DFT results

1. S1 Te2 Zn3 (Cm): PBE reciprocal of the direction-averaged inverse hole effective mass 0.207 mₑ
2. HfTi2Fe (P4/mmm): PET-OMat-S (machine-learned potential) E_form -0.1 eV atom⁻¹
3. ordered W0.25Mo0.75S2 (Imm2), Sb_{Mo} defect (site 2 of 2), 1 out of 6: PBE+D3(BJ) lattice parameter a 3.226 Å, b-axis lattice constant 23.88 Å, unit-cell edge length c 5.588 Å, average distance from the dopant site to its 6 nearest neighbors 2.528 Å, relative change in mean atomic volume 3.639 %
4. Ge5 Si1 (Cm), neutral Vac_{Ge} defect (next to 4 Ge), 30-atom supercell at +1% (001) epitaxial strain: PBEsol mean radial displacement of the defect's first coordination shell (positive outward) -0.341 Å, maximum host-atom displacement Δr_max 0.424 Å
5. Pb2SSe (R-3m), (11-20) surface, 4.2 Å film: HSE06 E_vac − E_CBM 2.9 eV
6. GeSe, sheet: PW91 E_vac − E_CBM 3.5 eV
7. lithium silver nitride Li7Ag2N3 (R-3m): PBE+D3 (remark: doubtful: it includes the strain energy of another functional's geometry) E_form -0.3 eV atom⁻¹
8. Pt2GeSi (P4mm), (110) surface, 9.8 Å film: PBEsol (remark: doubtful) density of states within about 0.2 eV of the Fermi energy 0.165 states/eV per atom
9. ordered SrAl0.25Ga0.75SiH (P3m1): PET-OMat-S (machine-learned potential) bulk modulus 51 GPa
10. HfZrGe2O8 (I-4), Al substituting for Ge (site 2 of 2), 1 in 4: PBE total magnetic moment per cell 1 Bohr magnetons, maximum site-projected spin moment 0.110 Bohr magnetons
11. Hf2 Se4 Te2 Zr1 (C2/m): PBE+D3(BJ) lattice parameter a 14.33 Å, b-axis lattice constant 3.770 Å, unit-cell edge length c 9.011 Å, interaxial angle β in the conventional cell 106.1 deg
12. Ga2SeS, sheet: HSE06 (remark: doubtful: it includes the strain energy of another functional's geometry) alloy formation energy referenced to the corresponding GaSe and GaS sheets 3.281 meV/atom
13. titanium tantalum silicide TiTaSi4 (F222), (110)-oriented surface, t_film = 4.1 Å: LDA E_vac − EF 4.1 eV
14. lead ruthenium oxide PbRuO4 (P-421m), (100)-oriented surface, t_film = 9.5 Å: LDA (remark: doubtful: it includes the strain energy of another functional's geometry) γ_surf 0.7 J m-2
15. hafnium tin oxide HfSnO4 (Pmma): r2SCAN reciprocal of the direction-averaged inverse hole effective mass 4.022 mₑ
16. ScGeBiTe4 (R3m), sheet, 1 layer: rev-vdW-DF2 E_form -0.5 eV atom⁻¹